crystal & symmetry & system & method & remark & result \\
\hline
NiSi2 & Fm-3m & vacancy on the Ni sublattice (V_Ni) & r2SCAN + dilute-defect thermodynamics with r2SCAN vibrations & this method missed its lab check on diffusion in compounds; which defect holds an off-stoichiometry is unsure & base-10 logarithm of the equilibrium number of defects per lattice site at 400 °C in the stoichiometric compound -4.8; lg cd at thermal equilibrium, 400 °C, +0.2 at.% Ni off stoichiometry, cd per lattice site -7.9; lg cd at thermal equilibrium, 400 °C, +0.2 at.% Si off stoichiometry, cd per lattice site -2.6 \\
NH3 adsorbed on (CH3)3CN-precovered Mo(110) with 1.7 (CH3)3CN per nm² & - & supercell area of 1.75 nm² & rev-vdW-DF2 & - & closest N(ads)–Mo(surf) contact 2.30 Å; length of the longest N-H bond within the adsorbed species 1.03 Å \\
gas-phase ion-pair formation e⁻ + InMe2(dmae) → InMe(dmae)⁺ + CH3⁻ + e⁻ & - & dmae: 2-dimethylaminoethoxo & ωB97M-V//ωB97X-D3(BJ) & not checked against measurements & reaction threshold energy from thermochemistry at 0 K 8.22 eV \\
Al3Ni & Pnma & Ni_Al-V_Al pair & PBEsol + transition-state theory with r2SCAN vibrations & the same calculation in r2SCAN missed its lab check on diffusion in compounds; its lowest form is Ni vacancy plus 2 × Ni on Al's site; a lower path may exist & log10 of the defect diffusion coefficient along the b axis in cm²/s at 300 °C -12.5 \\
H2O on GaN(10-10) with full NH2 coverage of the top Ga atoms and full H coverage of the top N atoms (one per atom) & - & 1.01 intact molecules per nm² & HSE06-D3//r2SCAN+rVV10 & not checked against measurements & binding energy to the surface (negative if bound) -0.54 eV \\
an extra Bi atom in organosilicate glass (SiCOH) with two methyl groups to three Si & - & mean over cells' lowest sites & r²SCAN & not checked against measurements; the glass is a bond-switching model & trap level Et − Ev (+/2+) 0.79 eV; trap level Et − Ev (0/+) 2.64 eV; trap level Et − Ev (-/0) 4.89 eV \\
Hf & P63/mmc & Cu in an interstitial position (Cu_i) & r²SCAN & - & μ(Cu) 0.0 μ_B; trace of the relaxation volume tensor 17.9 Å^3; minimum Cu-Hf distance 2.40 Å \\
Al2O3/GaAs(001) stack (Ga-terminated substrate) & - & O atom (bonded to 4 Al at 1.82 to 1.94 Å; 5.8 Å into the amorphous Al2O3 from the interface) in a stack & HSE06 ΔSCF & atoms' shifts narrowly missed their lab check; one small model of the interface & O 1s XPS peak shift towards higher binding energy from the average position inside the amorphous Al2O3 0.64 eV \\
substitutional O impurity at a lattice site 1.5 Å beneath the (100) surface of W & - & off-site relaxation of O & rev-vdW-DF2 & this method missed its lab check on pure metals; metastable, as a structure with a displaced host atom lies over 1 eV lower & energy to replace one tungsten atom with oxygen, using gaseous H2O minus H2 as the source and solid tungsten as the sink 0.66 eV; energy of the impurity at this site relative to the same kind of site 4.6 Å deep (negative means more stable here) -2.59 eV \\
an O vacancy with added F near the interface of amorphous HfO2 on amorphous InGaZnO4 & - & 5.7 Å into the amorphous HfO2 from interface 1 & HSE & one site in one model; a lower structure may be missing; not checked against measurements & binding energy versus interstitial F 5.5 Å into amorphous HfO2, positive if bound, p-type limit with EF at the a-InGaZnO4 VBM -2.54 eV; Eb (positive if bound) vs. interstitial F 5.5 Å into amorphous HfO2, EF at mid-gap of amorphous InGaZnO4 0.08 eV; fluorine binding energy with respect to interstitial F 5.5 Å into amorphous HfO2 (positive = bound), Fermi level at the conduction-band minimum of amorphous InGaZnO4 1.18 eV \\
the reaction Ru(cymene)(chd)* → Ru(cyclo[CH2CHCHCHCHCH])(cymene)* + H* on Ru(0001) precovered with 0.6 cymene per nm² & - & 1.59 nm² cell, chd: 1,3-cyclohexadiene, cymene: p-cymene & r2SCAN+rVV10//rev-vdW-DF2 & the same calculation in rev-vdW-DF2 missed its lab check on clean surfaces' barriers; any barrier to entering the layer is left out & transition-state energy relative to the gas-phase reactant -0.92 eV \\
Si(110) surface with each topmost Si atom bonded to one H atom & - & etch step (*Si)(*SiH)2SiH + HCl(g) → (*SiH)2SiHCl + *SiH (HCl breaking the Si-Si back bond), cell area 1.25 nm² & r2SCAN+rVV10 & - & final-state length of the newly formed Si–Cl bond 2.08 Å; final-state length of the newly formed Si–H bond 1.49 Å \\